Relaxed structures from a DFT study of Pd on Si's site at the 90° Shockley partial in Si (Fd-3m)

They can include metastable forms and reference structures, such as a clean host or a free molecule. Learned potentials proposed many of the starting structures, and made any amorphous part.

The defect in the dipole's cell (PdSi575, charge +2), relaxed in r2SCAN:
576
Lattice="18.8433 -18.9121 -0.0004 21.0148 18.9121 -0.0003 0 0 15.3992" pbc="T T T"
Si 16.453 -12.986 0.045
Si 23.082 -12.99 0.049
Si 18.67 -12.202 0.041
Si 25.256 -12.153 0.042
Si 11.929 -9.848 0.029
Si 18.636 -9.838 0
Si 14.167 -9.047 -0.001
Si 9.705 -5.791 0.047
Si 30.733 3.385 0.043
Si 30.722 5.798 0.032
Si 32.951 6.667 0.042
Si 26.262 9.043 0.001
Si 21.79 9.844 -0.002
Si 28.497 9.853 0.029
Si 15.164 12.177 0.04
Si 21.756 12.208 0.041
Si 17.342 13.003 0.043
Si 23.973 12.991 0.049
Si 21.006 -16.153 0.103
Si 16.558 -15.348 0.086
Si 7.476 -6.66 0.051
Si 9.695 -3.375 0.07
Si 31.81 -2.902 0.101
Si 5.069 -2.753 0.11
Si 35.359 2.761 0.094
Si 8.647 2.895 0.133
Si 4.343 3.566 0.105
Si 17.236 15.357 0.098
Si 23.871 15.353 0.094
Si 19.419 16.16 0.101
Si 37.943 -0.392 0.186
Si 2.481 0.399 0.193
Si 35.685 0.404 0.242
Si 4.737 -0.398 0.262
Si 31.482 -0.608 0.395
Si 9.088 0.617 0.535
Si 29.3 -0.435 1.253
Si 11.359 0.627 1.426
Si 15.746 -0.395 1.693
Si 13.148 -3.475 1.826
Si 19.904 -3.539 1.836
Si 26.45 -3.528 1.833
Si 15.447 -2.741 1.822
Si 22.144 -2.74 1.834
Si 22.49 -0.396 1.794
Si 18.011 0.392 1.757
Si 24.803 0.377 1.785
Si 18.292 2.743 1.817
Si 25.003 2.73 1.833
Si 11.775 2.91 1.785
Si 27.302 3.432 1.819
Si 20.529 3.544 1.829
Si 13.989 3.601 1.802
Si 14.051 5.942 1.845
Si 15.291 -9.838 1.928
Si 21.948 -9.837 1.923
Si 28.516 -9.791 1.871
Si 17.522 -9.055 1.919
Si 24.146 -9.024 1.914
Si 30.721 -6.756 1.864
Si 17.557 -6.689 1.879
Si 24.172 -6.673 1.878
Si 13.082 -5.856 1.88
Si 19.79 -5.901 1.873
Si 26.379 -5.881 1.858
Si 28.636 -2.698 1.881
Si 27.357 5.832 1.879
Si 20.638 5.906 1.869
Si 16.259 6.705 1.866
Si 22.871 6.691 1.877
Si 9.684 6.804 1.864
Si 16.28 9.051 1.908
Si 22.904 9.057 1.918
Si 11.895 9.834 1.866
Si 25.136 9.837 1.927
Si 18.479 9.852 1.917
Si 17.691 -16.142 2.021
Si 19.894 -15.351 2.019
Si 13.089 -13.017 1.973
Si 19.784 -12.992 1.973
Si 15.315 -12.21 1.964
Si 21.984 -12.196 1.967
Si 10.814 -9.028 1.956
Si 10.826 -6.624 1.96
Si 32.909 -5.968 1.97
Si 6.321 -5.892 1.982
Si 32.844 -3.636 2.045
Si 6.246 -3.519 2.022
Si 34.982 -2.754 2.034
Si 8.467 -2.653 2.031
Si 31.957 2.659 2.003
Si 5.438 2.765 2.041
Si 34.179 3.522 2.003
Si 7.569 3.66 2.045
Si 7.505 5.992 1.973
Si 29.603 6.623 1.95
Si 29.612 9.028 1.953
Si 18.441 12.21 1.962
Si 25.111 12.21 1.967
Si 20.642 12.999 1.97
Si 20.532 15.358 2.018
Si 22.734 16.147 2.026
Si 1.407 -0.403 2.111
Si 39.014 0.408 2.107
Si 34.615 -0.407 2.195
Si 5.805 0.417 2.21
Si 32.326 0.323 2.349
Si 8.086 -0.316 2.395
Pd 28.045 0.152 3.177
Si 12.374 -0.307 3.42
Si 14.668 0.407 3.593
Si 12.024 -2.649 3.742
Si 19.091 -0.401 3.686
Si 21.351 0.402 3.692
Si 28.455 2.506 3.682
Si 14.998 2.752 3.72
Si 17.221 3.537 3.743
Si 10.773 3.759 3.734
Si 18.629 -9.846 3.85
Si 25.222 -9.822 3.844
Si 20.844 -9.059 3.843
Si 14.166 -9.05 3.849
Si 27.418 -9.041 3.796
Si 14.195 -6.668 3.81
Si 20.871 -6.702 3.805
Si 27.415 -6.72 3.783
Si 29.626 -6.02 3.776
Si 16.448 -5.903 3.798
Si 23.082 -5.908 3.8
Si 29.622 -3.707 3.759
Si 23.174 -3.56 3.769
Si 16.55 -3.538 3.754
Si 18.811 -2.753 3.754
Si 25.382 -2.775 3.761
Si 25.809 -0.464 3.77
Si 21.621 2.755 3.75
Si 23.885 3.535 3.752
Si 17.326 5.896 3.786
Si 23.98 5.899 3.796
Si 10.777 6.065 3.777
Si 19.542 6.695 3.796
Si 26.236 6.657 3.799
Si 12.995 6.75 3.771
Si 26.262 9.043 3.845
Si 12.994 9.074 3.792
Si 19.574 9.057 3.837
Si 15.196 9.839 3.836
Si 21.79 9.844 3.846
Si 16.551 -15.352 3.937
Si 16.448 -12.991 3.895
Si 23.08 -12.993 3.899
Si 18.665 -12.208 3.891
Si 25.254 -12.158 3.891
Si 11.928 -9.851 3.879
Si 7.477 -6.662 3.9
Si 9.706 -5.792 3.897
Si 9.696 -3.376 3.919
Si 35.35 2.759 3.946
Si 30.727 3.374 3.891
Si 30.721 5.791 3.885
Si 32.949 6.662 3.892
Si 28.497 9.85 3.878
Si 15.163 12.175 3.885
Si 21.757 12.208 3.889
Si 17.341 13.002 3.892
Si 23.974 12.991 3.897
Si 17.236 15.357 3.946
Si 23.871 15.353 3.942
Si 19.418 16.16 3.95
Si 21.005 -16.155 3.953
Si 31.746 -2.85 3.972
Si 5.07 -2.754 3.959
Si 37.938 -0.394 4.036
Si 2.481 0.398 4.042
Si 8.648 2.895 3.982
Si 4.343 3.564 3.955
Si 4.738 -0.398 4.111
Si 35.678 0.404 4.097
Si 31.198 -0.577 4.301
Si 9.091 0.617 4.385
Si 28.867 -0.574 5.21
Si 11.361 0.627 5.276
Si 15.744 -0.394 5.542
Si 22.379 -0.395 5.633
Si 18.008 0.392 5.605
Si 24.624 0.388 5.593
Si 11.776 2.91 5.634
Si 27.306 3.411 5.607
Si 28.516 -9.793 5.719
Si 30.726 -6.769 5.708
Si 17.551 -6.693 5.73
Si 24.151 -6.706 5.731
Si 13.081 -5.857 5.73
Si 19.782 -5.907 5.724
Si 26.358 -5.947 5.714
Si 26.406 -3.618 5.681
Si 13.146 -3.475 5.676
Si 19.887 -3.545 5.689
Si 28.602 -2.88 5.663
Si 15.445 -2.742 5.672
Si 22.117 -2.746 5.685
Si 18.29 2.743 5.666
Si 24.986 2.728 5.669
Si 20.526 3.544 5.675
Si 13.989 3.601 5.651
Si 27.351 5.816 5.702
Si 14.051 5.942 5.693
Si 20.636 5.906 5.717
Si 16.259 6.704 5.714
Si 22.87 6.692 5.722
Si 9.684 6.802 5.713
Si 11.898 9.824 5.715
Si 13.085 -13.017 5.824
Si 19.779 -12.997 5.822
Si 15.312 -12.212 5.814
Si 21.979 -12.206 5.817
Si 21.938 -9.851 5.774
Si 15.288 -9.84 5.779
Si 17.519 -9.059 5.77
Si 10.812 -9.031 5.805
Si 24.135 -9.048 5.766
Si 10.825 -6.626 5.809
Si 32.907 -5.966 5.808
Si 6.321 -5.893 5.83
Si 7.505 5.991 5.823
Si 29.596 6.617 5.796
Si 16.28 9.05 5.756
Si 29.609 9.024 5.803
Si 22.903 9.058 5.766
Si 25.135 9.837 5.772
Si 18.478 9.852 5.766
Si 18.44 12.209 5.81
Si 25.111 12.211 5.814
Si 20.642 12.998 5.819
Si 17.688 -16.145 5.869
Si 19.891 -15.356 5.869
Si 32.839 -3.631 5.875
Si 6.247 -3.52 5.87
Si 34.978 -2.757 5.876
Si 8.468 -2.653 5.88
Si 31.947 2.664 5.854
Si 5.439 2.764 5.89
Si 34.173 3.523 5.858
Si 7.569 3.659 5.894
Si 20.532 15.357 5.866
Si 22.734 16.147 5.874
Si 1.407 -0.404 5.959
Si 34.569 -0.417 6.018
Si 39.013 0.406 5.953
Si 5.808 0.417 6.059
Si 8.088 -0.316 6.244
Si 32.26 0.315 6.173
Si 12.374 -0.306 7.271
Si 27.983 0.323 7.259
Si 14.668 0.408 7.444
Si 19.067 -0.4 7.548
Si 25.708 -0.403 7.484
Si 27.422 -6.737 7.639
Si 29.637 -6.041 7.625
Si 16.444 -5.904 7.65
Si 23.088 -5.894 7.648
Si 29.637 -3.735 7.597
Si 16.544 -3.539 7.606
Si 23.187 -3.537 7.613
Si 18.802 -2.754 7.609
Si 25.406 -2.75 7.591
Si 12.024 -2.648 7.593
Si 21.315 0.407 7.557
Si 28.387 2.656 7.573
Si 14.997 2.755 7.571
Si 21.613 2.758 7.6
Si 17.221 3.536 7.593
Si 23.878 3.541 7.593
Si 10.774 3.759 7.584
Si 17.325 5.895 7.636
Si 23.977 5.904 7.643
Si 10.777 6.064 7.627
Si 12.996 6.747 7.622
Si 19.541 6.694 7.645
Si 26.235 6.653 7.634
Si 12.996 9.07 7.643
Si 16.448 -12.99 7.745
Si 23.079 -12.996 7.749
Si 18.666 -12.207 7.741
Si 25.254 -12.163 7.742
Si 11.926 -9.851 7.729
Si 18.631 -9.844 7.7
Si 25.222 -9.829 7.696
Si 14.164 -9.051 7.699
Si 20.846 -9.054 7.693
Si 27.421 -9.054 7.651
Si 7.476 -6.661 7.749
Si 14.192 -6.669 7.66
Si 20.875 -6.694 7.655
Si 9.705 -5.792 7.746
Si 30.721 3.378 7.748
Si 30.714 5.792 7.736
Si 32.944 6.662 7.743
Si 26.261 9.041 7.687
Si 19.573 9.056 7.686
Si 15.196 9.84 7.683
Si 21.79 9.844 7.695
Si 28.495 9.851 7.726
Si 15.162 12.177 7.727
Si 21.757 12.207 7.737
Si 17.34 13.002 7.739
Si 23.974 12.991 7.744
Si 21.005 -16.156 7.802
Si 16.552 -15.352 7.785
Si 9.695 -3.376 7.769
Si 31.769 -2.879 7.819
Si 5.071 -2.754 7.808
Si 35.351 2.758 7.792
Si 8.648 2.894 7.833
Si 4.343 3.562 7.805
Si 17.234 15.358 7.792
Si 23.872 15.353 7.79
Si 19.417 16.159 7.796
Si 37.924 -0.396 7.873
Si 2.485 0.398 7.888
Si 35.655 0.398 7.922
Si 4.741 -0.398 7.959
Si 31.314 -0.601 8.194
Si 9.091 0.616 8.236
Si 29.047 -0.617 9.08
Si 11.362 0.628 9.128
Si 15.739 -0.394 9.398
Si 24.655 0.408 9.428
Si 26.426 -3.587 9.519
Si 13.146 -3.474 9.527
Si 19.893 -3.541 9.537
Si 28.638 -2.89 9.497
Si 15.443 -2.741 9.525
Si 22.126 -2.737 9.532
Si 22.4 -0.386 9.472
Si 17.998 0.395 9.466
Si 18.288 2.745 9.518
Si 24.973 2.753 9.521
Si 11.776 2.911 9.486
Si 20.525 3.547 9.527
Si 27.271 3.492 9.504
Si 13.989 3.604 9.505
Si 14.049 5.946 9.549
Si 15.289 -9.838 9.628
Si 21.942 -9.846 9.623
Si 28.519 -9.799 9.574
Si 17.52 -9.056 9.62
Si 24.139 -9.04 9.614
Si 30.733 -6.776 9.563
Si 17.553 -6.691 9.58
Si 24.16 -6.695 9.577
Si 13.081 -5.855 9.58
Si 19.784 -5.903 9.574
Si 26.365 -5.925 9.555
Si 20.635 5.909 9.568
Si 27.338 5.868 9.568
Si 29.596 6.63 9.648
Si 16.26 6.703 9.564
Si 22.868 6.695 9.573
Si 9.686 6.798 9.566
Si 16.28 9.048 9.603
Si 22.902 9.06 9.616
Si 11.901 9.819 9.568
Si 18.479 9.85 9.616
Si 25.135 9.838 9.618
Si 17.691 -16.143 9.717
Si 19.894 -15.354 9.718
Si 13.088 -13.014 9.673
Si 19.781 -12.995 9.672
Si 15.315 -12.209 9.664
Si 21.981 -12.203 9.667
Si 10.813 -9.026 9.655
Si 10.825 -6.622 9.66
Si 32.916 -5.978 9.661
Si 6.321 -5.892 9.68
Si 32.855 -3.647 9.727
Si 6.246 -3.519 9.721
Si 34.987 -2.757 9.728
Si 8.467 -2.653 9.731
Si 31.957 2.663 9.706
Si 5.438 2.763 9.741
Si 34.18 3.526 9.705
Si 7.569 3.657 9.745
Si 7.506 5.989 9.674
Si 29.61 9.033 9.653
Si 18.441 12.207 9.658
Si 25.11 12.211 9.662
Si 20.643 12.997 9.668
Si 20.533 15.356 9.713
Si 22.735 16.145 9.722
Si 1.408 -0.406 9.801
Si 39.015 0.407 9.787
Si 34.616 -0.409 9.884
Si 5.805 0.416 9.91
Si 32.336 0.326 10.046
Si 8.086 -0.316 10.095
Si 12.375 -0.305 11.124
Si 28.04 0.332 11.064
Si 25.756 -0.392 11.311
Si 14.669 0.408 11.301
Si 29.65 -3.734 11.447
Si 25.423 -2.735 11.433
Si 12.023 -2.648 11.444
Si 19.084 -0.398 11.397
Si 21.338 0.408 11.406
Si 28.4 2.666 11.414
Si 14.999 2.753 11.422
Si 17.223 3.538 11.447
Si 10.773 3.759 11.436
Si 18.635 -9.839 11.55
Si 25.223 -9.824 11.545
Si 14.166 -9.048 11.549
Si 20.85 -9.049 11.542
Si 27.421 -9.045 11.498
Si 14.195 -6.666 11.51
Si 20.882 -6.687 11.503
Si 27.423 -6.725 11.484
Si 29.64 -6.038 11.478
Si 16.448 -5.902 11.5
Si 23.096 -5.885 11.495
Si 16.549 -3.537 11.456
Si 23.202 -3.527 11.458
Si 18.81 -2.751 11.459
Si 21.612 2.761 11.452
Si 23.872 3.548 11.452
Si 17.326 5.898 11.488
Si 23.974 5.911 11.496
Si 10.777 6.064 11.481
Si 19.543 6.694 11.498
Si 26.225 6.683 11.496
Si 12.993 6.757 11.479
Si 12.991 9.083 11.506
Si 19.574 9.056 11.538
Si 26.256 9.06 11.543
Si 15.199 9.832 11.534
Si 21.791 9.843 11.548
Si 16.559 -15.347 11.635
Si 16.454 -12.985 11.594
Si 23.079 -12.994 11.599
Si 18.67 -12.202 11.59
Si 25.255 -12.159 11.592
Si 11.928 -9.847 11.579
Si 7.476 -6.658 11.6
Si 9.706 -5.79 11.597
Si 9.695 -3.374 11.62
Si 35.36 2.764 11.641
Si 30.731 3.389 11.594
Si 30.718 5.802 11.584
Si 32.949 6.667 11.593
Si 28.496 9.857 11.577
Si 15.169 12.164 11.578
Si 21.756 12.207 11.589
Si 17.345 12.999 11.59
Si 23.974 12.988 11.596
Si 17.244 15.353 11.64
Si 23.87 15.351 11.642
Si 19.425 16.158 11.645
Si 21.005 -16.155 11.652
Si 31.784 -2.886 11.665
Si 5.069 -2.754 11.659
Si 37.96 -0.393 11.722
Si 2.476 0.397 11.738
Si 8.648 2.895 11.683
Si 4.342 3.563 11.654
Si 4.735 -0.399 11.809
Si 35.715 0.41 11.769
Si 31.345 -0.604 12.032
Si 9.088 0.617 12.086
Si 29.073 -0.595 12.898
Si 11.358 0.627 12.978
Si 28.649 -2.86 13.34
Si 15.752 -0.394 13.25
Si 22.434 -0.383 13.321
Si 18.02 0.392 13.321
Si 24.701 0.408 13.274
Si 11.776 2.91 13.336
Si 27.278 3.501 13.343
Si 28.516 -9.788 13.424
Si 17.558 -6.687 13.429
Si 24.165 -6.687 13.425
Si 30.718 -6.737 13.437
Si 13.083 -5.854 13.43
Si 19.791 -5.899 13.423
Si 26.371 -5.913 13.402
Si 26.439 -3.574 13.365
Si 13.148 -3.473 13.377
Si 19.904 -3.537 13.386
Si 15.447 -2.74 13.375
Si 22.141 -2.732 13.38
Si 18.292 2.744 13.37
Si 24.984 2.755 13.369
Si 20.53 3.542 13.385
Si 13.989 3.602 13.353
Si 14.051 5.943 13.396
Si 20.638 5.905 13.422
Si 27.341 5.874 13.413
Si 16.259 6.706 13.417
Si 22.872 6.69 13.431
Si 9.685 6.806 13.416
Si 11.891 9.847 13.432
Si 13.094 -13.008 13.522
Si 19.783 -12.993 13.522
Si 15.32 -12.205 13.513
Si 21.983 -12.199 13.517
Si 15.293 -9.834 13.478
Si 21.945 -9.841 13.473
Si 17.524 -9.053 13.469
Si 10.814 -9.024 13.505
Si 24.142 -9.033 13.463
Si 10.827 -6.621 13.51
Si 32.922 -5.989 13.508
Si 6.321 -5.892 13.531
Si 7.506 5.993 13.524
Si 29.599 6.633 13.498
Si 29.612 9.035 13.503
Si 16.28 9.052 13.459
Si 22.903 9.057 13.47
Si 25.135 9.837 13.479
Si 18.48 9.852 13.467
Si 18.441 12.209 13.512
Si 25.11 12.211 13.518
Si 20.643 12.999 13.52
Si 17.693 -16.142 13.569
Si 19.895 -15.352 13.568
Si 32.87 -3.666 13.567
Si 6.245 -3.519 13.571
Si 34.996 -2.76 13.573
Si 8.466 -2.652 13.581
Si 31.969 2.677 13.55
Si 5.438 2.765 13.591
Si 34.19 3.534 13.554
Si 7.569 3.661 13.595
Si 20.532 15.358 13.567
Si 22.734 16.146 13.575
Si 1.409 -0.404 13.66
Si 34.666 -0.406 13.709
Si 39.016 0.408 13.653
Si 32.414 0.348 13.841
Si 5.803 0.417 13.759
Si 8.083 -0.316 13.944
Si 28.08 0.348 14.876
Si 12.373 -0.306 14.971
Si 14.667 0.407 15.145
Si 25.8 -0.389 15.172
Si 28.403 2.679 15.249
Si 27.423 -9.03 15.35
Si 27.422 -6.706 15.338
Si 16.45 -5.901 15.349
Si 23.101 -5.88 15.345
Si 29.625 -3.624 15.341
Si 16.553 -3.536 15.305
Si 23.213 -3.522 15.309
Si 18.816 -2.751 15.307
Si 25.437 -2.727 15.284
Si 12.023 -2.648 15.293
Si 19.112 -0.401 15.253
Si 21.384 0.398 15.27
Si 14.998 2.753 15.27
Si 21.626 2.753 15.306
Si 17.222 3.538 15.295
Si 23.889 3.529 15.313
Si 10.773 3.759 15.285
Si 17.326 5.897 15.338
Si 10.777 6.065 15.328
Si 19.542 6.695 15.347
Si 12.994 6.752 15.324
Si 12.994 9.075 15.348
Si 25.226 -9.815 15.395
Si 20.852 -9.046 15.392
Si 14.196 -6.666 15.359
Si 20.886 -6.685 15.353
Si 29.619 -5.96 15.354
Si 23.983 5.896 15.352
Si 26.237 6.657 15.358
Si 19.574 9.057 15.388
Si 15.196 9.841 15.388
